Computed values

compound & space group & system & theory & remark & result & experiment \\
\hline
FeI2 & - & sheet & WC & - & density of electronic states g(E) within roughly 0.2 eV on either side of the Fermi level 1.173 states/eV per atom; near-E_F spin polarization -99.99 %; max. atomic spin moment m_s 3.456 μ_B & - \\
KYPt2Sb2 & #25 & - & r2SCAN meta-GGA & - & density of electronic states g(E) within roughly 0.2 eV on either side of the Fermi level 0.320 states/eV per atom & - \\
TiPbCSn & #25 & at the lattice parameters of TiMoCSn & DFT (PBEsol) & - & density of electronic states g(E) within roughly 0.2 eV on either side of the Fermi level 0.765 states/eV per atom; near-E_F spin polarization -14.80 %; max. atomic spin moment m_s 0.706 μ_B & - \\
RhPb2 & I4/mcm & - & WC & - & density of electronic states g(E) within roughly 0.2 eV on either side of the Fermi level 0.521 states/eV per atom & - \\
ordered NiGe0.5Si0.5 & #31 & - & revPBE & - & density of electronic states g(E) within roughly 0.2 eV on either side of the Fermi level 0.258 states/eV per atom & - \\
TiTa3NbC5 & #160 & -2% [0001] uniaxial strain & RPBE & - & density of electronic states g(E) within roughly 0.2 eV on either side of the Fermi level 0.281 states/eV per atom & - \\
PdTaNbSe6 & - & freestanding sheet & DFT-LDA & - & density of electronic states g(E) within roughly 0.2 eV on either side of the Fermi level 0.189 states/eV per atom & - \\
InGa4N3Sb2 & Cm & - & DFT (PBEsol) & - & density of electronic states g(E) within roughly 0.2 eV on either side of the Fermi level 0.133 states/eV per atom & - \\
CsYNi4As4 & #12 & - & rSCAN & - & density of electronic states g(E) within roughly 0.2 eV on either side of the Fermi level 0.589 states/eV per atom & - \\
merenskyite (palladium ditelluride) & - & under an applied pressure of 4 GPa & DFT (PBEsol) & - & density of electronic states g(E) within roughly 0.2 eV on either side of the Fermi level 0.458 states/eV per atom; mean magnitude of the group velocity on the Fermi surface 7.193 10⁵ m/s & - \\
ordered Ta0.25Nb0.75As0.5P0.5 & #25 & (001) biaxial strain, ε = -3.6% & DFT (PBEsol) & doubtful & density of electronic states g(E) within roughly 0.2 eV on either side of the Fermi level 0.165 states/eV per atom & - \\
CoCuGa6 & #187 & - & DFT (PBEsol) & doubtful & density of electronic states g(E) within roughly 0.2 eV on either side of the Fermi level 0.433 states/eV per atom & - \\
TiPtNi2Si4 & Pm & at 10 GPa & revPBE & - & density of electronic states g(E) within roughly 0.2 eV on either side of the Fermi level 0.562 states/eV per atom & - \\
LaAl2Ge2 & #164 & (0001) biaxial strain, ε = +0.75% & DFT (PBEsol) & - & density of electronic states g(E) within roughly 0.2 eV on either side of the Fermi level 0.361 states/eV per atom; E(ε) − E(0) 0.950 meV per atom; mean in-plane stress σ_∥ (positive = tensile) 0.819 GPa & - \\
PdNiGe2 & #31 & uniaxial ε_[001] = +2%, ε_⊥ = 0 & LAK & - & density of electronic states g(E) within roughly 0.2 eV on either side of the Fermi level 0.299 states/eV per atom & - \\
Hf3Co3Ge2Si & #174 & - & DFT (PBEsol) & - & density of electronic states g(E) within roughly 0.2 eV on either side of the Fermi level 0.663 states/eV per atom; near-E_F spin polarization 0.59 %; max. atomic spin moment m_s 0.094 μ_B & - \\
alpha-manganese(II) sulfide & #225 & under an applied pressure of 6 GPa & DFT-LDA & not the ground state & density of electronic states g(E) within roughly 0.2 eV on either side of the Fermi level 0.746 states/eV per atom; mean magnitude of the group velocity on the Fermi surface 5.368 10⁵ m/s; near-E_F spin polarization -27.43 %; max. atomic spin moment m_s 3.580 μ_B & MnS (α, Fm-3m) at ambient pressure: ordered moment = 5 μB (for Mn, low temperature, neutron diffraction) \\
AuAg2In & #156 & - & RPBE & - & density of electronic states g(E) within roughly 0.2 eV on either side of the Fermi level 0.249 states/eV per atom; mean magnitude of the group velocity on the Fermi surface 10.79 10⁵ m/s & - \\
Fe2IrNi5 & I4/mmm & - & PBE+rVV10L & - & density of electronic states g(E) within roughly 0.2 eV on either side of the Fermi level 0.868 states/eV per atom; near-E_F spin polarization -36.62 %; max. atomic spin moment m_s 2.898 μ_B & - \\
ordered Sr0.5Ba0.5RuO3 & #225 & - & DFT (PBE) & - & density of electronic states g(E) within roughly 0.2 eV on either side of the Fermi level 0.503 states/eV per atom; near-E_F spin polarization 3.26 % & - \\
ZnGeO2 & #129 & - & DFT (PBE) & - & density of electronic states g(E) within roughly 0.2 eV on either side of the Fermi level 0.143 states/eV per atom & - \\
SnTiMoTe6 & #8 & - & DFT-LDA & doubtful & density of electronic states g(E) within roughly 0.2 eV on either side of the Fermi level 0.467 states/eV per atom & - \\
PdAu & #166 & (10-10) in-plane biaxial strain of +2.25%, no out-of-plane cell relaxation & DFT (PBE) & - & density of electronic states g(E) within roughly 0.2 eV on either side of the Fermi level 0.672 states/eV per atom; mean magnitude of the group velocity on the Fermi surface 4.948 10⁵ m/s; E(ε) − E(0) 16.39 meV per atom; mean in-plane stress σ_∥ (positive = tensile) 6.661 GPa & - \\
BaSrCoNiO5 & #47 & under an applied pressure of 8 GPa & DFT-LDA & - & density of electronic states g(E) within roughly 0.2 eV on either side of the Fermi level 0.746 states/eV per atom; near-E_F spin polarization -71.33 %; max. atomic spin moment m_s 1.794 μ_B & - \\